Computed values

LaScO3 in P21/m | DFT-PBEsol | mean bond length at the Sc site for 7-fold coordination 2.358 angstrom
(010)-oriented orthorhombic GeSi surface in Ama2, no. 40, 22.2 Å film, hydrogen-capped | SCAN | IP 4.69 eV
(100)-oriented tetragonal BiCuOSe surface in P4/nmm, no. 129, 7.9 Å film | DFT-PBEsol | IP 4.35 eV
hexagonal CuNi in P-6m2, no. 187 | DFT (LDA) (remark: doubtful) | maximum local spin moment 0.000 Bohr magnetons